Calculations on an O atom (bonded to 2 In and 1 Ga; 3.21 Å from the defect) at an O vacancy holding one H (charge -1; as H on metal; the missing O was bonded to 2 In and 1 Zn; nearest metals In at 1.6 Å, In at 1.8 Å, Zn at 2.2 Å, Zn at 2.6 Å and In at 3.4 Å) in low-density non-crystalline InGaZnO<sub>4</sub> (mass density 5.24 g/cm³) with DFT (r2SCAN) (remark: not checked against measurements; a learned potential made the glass; metals trap two of the electrons, and in HSE06 such forms are almost never as stable as charge +1; without the cell's charged background, about 0.2 eV higher per unit of positive charge; with the core hole its sign may differ) yield an initial-state ΔBE(O 1s) vs. the O mean in the defect-free film of 0.11 eV and an initial-state oxygen 1s core-electron binding energy minus that of the same atom without the defect of -0.06 eV.
With DFT (r2SCAN), we obtain for an O atom (bonded to 3 Zn; 3.63 Å from the defect) at an O vacancy (charge 0; the missing O was bonded to 1 Ga and 3 Zn; nearest metals Zn at 1.4 Å, Zn at 1.6 Å, Zn at 2.0 Å, Ga at 2.5 Å and Zn at 2.9 Å) in amorphous 1:3:6 indium-gallium-zinc oxide (remark: not checked against measurements; a learned potential made the glass; with the core hole its sign may differ) an initial-state ΔBE(O 1s) vs. the O mean in the defect-free film of -0.61 eV and an initial-state oxygen 1s core-electron binding energy minus that of the same atom without the defect of -0.12 eV.
With DFT (r2SCAN), we obtain for an O atom (bonded to 3 Ga; 3.10 Å from the defect) at an O vacancy holding one H (charge -1; as H on metal; the missing O was bonded to 1 In, 1 Ga and 1 Zn; nearest metals Ga at 1.7 Å, In at 2.1 Å, Zn at 2.5 Å, Ga at 2.9 Å and Ga at 3.1 Å) in amorphous 1:2:1 indium-gallium-zinc oxide (remark: not checked against measurements; a learned potential made the glass; it may ionize in a larger cell; metals trap two of the electrons, and in HSE06 such forms are almost never as stable as charge +1; without the cell's charged background, about 0.2 eV higher per unit of positive charge; with the core hole its sign may differ) an initial-state ΔBE(O 1s) vs. the O mean in the defect-free film of 0.35 eV and an initial-state oxygen 1s core-electron binding energy minus that of the same atom without the defect of 0.15 eV.
Calculations on an O atom (bonded to 2 In and 2 Zn; 3.82 Å from the defect) at an O vacancy holding one H (charge +1; as H on metal; the missing O was bonded to 1 In and 2 Zn; nearest metals Zn at 1.9 Å, In at 2.0 Å, Zn at 2.0 Å, In at 3.2 Å and Zn at 3.3 Å) in amorphous indium-zinc oxide (1:2 In:Zn) with DFT (r2SCAN) (remark: not checked against measurements; a learned potential made the glass; without the cell's charged background, about 0.2 eV higher per unit of positive charge; with the core hole its sign may differ) yield an initial-state ΔBE(O 1s) vs. the O mean in the defect-free film of 0.47 eV and an initial-state oxygen 1s core-electron binding energy minus that of the same atom without the defect of 0.11 eV.
With DFT (r2SCAN), we obtain for an O atom (bonded to 2 In and 1 Ga; 2.77 Å from the defect) at interstitial H (charge -1; as H on metal; nearest metals In at 1.9 Å, In at 2.0 Å, Ga at 3.2 Å, Ga at 3.3 Å and In at 3.3 Å) in amorphous 2:1:1 indium-gallium-zinc oxide (remark: not checked against measurements; a learned potential made the glass; usually not the lowest form at this charge; without the cell's charged background, about 0.2 eV higher per unit of positive charge; with the core hole its sign may differ) an initial-state ΔBE(O 1s) vs. the O mean in the defect-free film of -0.19 eV and an initial-state oxygen 1s core-electron binding energy minus that of the same atom without the defect of -0.20 eV.
With DFT (r2SCAN), we obtain for an O atom (neighbours Zn at 1.95 Å (which has 4 O), Zn at 1.97 Å (4 O), In at 2.03 Å (5 O); 2.95 Å from the defect) at an O vacancy holding one H (charge -1; as H on metal; the missing O was bonded to 1 In, 1 Ga and 1 Zn; nearest metals Ga at 1.6 Å, In at 2.2 Å, Zn at 2.9 Å, In at 3.3 Å and In at 3.5 Å) in amorphous 5:1:6 indium-gallium-zinc oxide (remark: not checked against measurements; a learned potential made the glass; it may ionize in a larger cell; metals trap two of the electrons, and in HSE06 such forms are almost never as stable as charge +1; without the cell's charged background, about 0.2 eV higher per unit of positive charge; with the core hole its sign may differ) an initial-state ΔBE(O 1s) vs. the O mean in the defect-free film of -0.53 eV and an initial-state oxygen 1s core-electron binding energy minus that of the same atom without the defect of -0.72 eV.
Calculations on an O atom (bonded to 4 Zn; 3.98 Å from the defect) at an O vacancy (charge +2; the missing O was bonded to 1 Ga and 3 Zn; nearest metals Zn at 2.3 Å, Zn at 2.4 Å, Ga at 2.7 Å, Zn at 2.7 Å and Zn at 3.2 Å) in amorphous Ga-Zn oxide (Ga:Zn = 1:5) with DFT (r2SCAN) (remark: not checked against measurements; a learned potential made the glass; without the cell's charged background, about 0.2 eV higher per unit of positive charge; with the core hole its sign may differ) yield an initial-state ΔBE(O 1s) vs. the O mean in the defect-free film of 0.42 eV and an initial-state oxygen 1s core-electron binding energy minus that of the same atom without the defect of 0.12 eV.
Calculations on an O atom (neighbours Ga at 1.89 Å (which has 3 O), Zn at 1.98 Å (4 O), Zn at 2.06 Å (5 O), Zn at 2.08 Å (5 O); 2.72 Å from the defect) at an O vacancy (charge 0; the missing O was bonded to 3 Ga; nearest metals Ga at 1.4 Å, Ga at 1.6 Å, Ga at 3.3 Å, Zn at 3.3 Å and Zn at 3.3 Å) in amorphous 1:3:2 indium-gallium-zinc oxide with DFT (r2SCAN) (remark: not checked against measurements; a learned potential made the glass; with the core hole its sign may differ) yield an initial-state ΔBE(O 1s) vs. the O mean in the defect-free film of -0.23 eV and an initial-state oxygen 1s core-electron binding energy minus that of the same atom without the defect of 0.41 eV.
Calculations on an O atom (bonded to 1 In and 3 Zn; 2.66 Å from the defect) at an O vacancy (charge 0; the missing O was bonded to 4 Zn; nearest metals Zn at 1.5 Å, Zn at 1.8 Å, Zn at 1.9 Å, Zn at 2.8 Å and Zn at 3.3 Å) in amorphous In-Ga-Zn oxide (In:Ga:Zn = 1:1:4) with DFT (r2SCAN) (remark: not checked against measurements; a learned potential made the glass; with the core hole its sign may differ) yield an initial-state ΔBE(O 1s) vs. the O mean in the defect-free film of 0.20 eV and an initial-state oxygen 1s core-electron binding energy minus that of the same atom without the defect of 0.50 eV.
Calculations on an O atom (bonded to 2 In and 2 Ga; 3.39 Å from the defect) at interstitial H (charge +1; as a hydroxyl; nearest metals In at 2.5 Å, In at 2.7 Å, In at 2.7 Å, Ga at 2.8 Å and Ga at 2.9 Å) in amorphous In-Ga oxide (In:Ga = 3:1) with DFT (r2SCAN) (remark: not checked against measurements; a learned potential made the glass; includes a lasting rearrangement of the glass; without the cell's charged background, about 0.2 eV higher per unit of positive charge; with the core hole its sign may differ) yield an initial-state ΔBE(O 1s) vs. the O mean in the defect-free film of 0.47 eV and an initial-state oxygen 1s core-electron binding energy minus that of the same atom without the defect of 0.05 eV.
Calculations on an O atom (neighbours Ga at 1.82 Å (which has 4 O), Ga at 1.83 Å (4 O), Ga at 2.19 Å (5 O); 2.4 Å from the defect) at interstitial H (charge -1; as H on metal; nearest metals Ga at 1.6 Å, Ga at 2.2 Å, Ga at 3.0 Å, Zn at 3.1 Å and Zn at 3.3 Å) in amorphous gallium-zinc oxide (1:1 Ga:Zn) with DFT (r2SCAN) (remark: not checked against measurements; a learned potential made the glass; usually not the lowest form at this charge; without the cell's charged background, about 0.2 eV higher per unit of positive charge; with the core hole its sign may differ) yield an initial-state ΔBE(O 1s) vs. the O mean in the defect-free film of -0.21 eV and an initial-state oxygen 1s core-electron binding energy minus that of the same atom without the defect of -1.08 eV.
Calculations on an O atom (bonded to 1 Ga and 2 Zn; to 2 Ga and 1 Zn without the defect; 3.67 Å from the defect) at interstitial H (charge -1; as a hydroxyl; nearest metals Ga at 2.3 Å, Ga at 2.4 Å, Ga at 2.4 Å, Ga at 2.9 Å and Ga at 3.0 Å) in amorphous gallium-zinc oxide (5:1 Ga:Zn) with DFT (r2SCAN) (remark: not checked against measurements; a learned potential made the glass; metals trap two of the electrons, and in HSE06 such forms are almost never as stable as charge +1; without the cell's charged background, about 0.2 eV higher per unit of positive charge; with the core hole its sign may differ) yield an initial-state ΔBE(O 1s) vs. the O mean in the defect-free film of -0.35 eV and an initial-state oxygen 1s core-electron binding energy minus that of the same atom without the defect of -0.40 eV.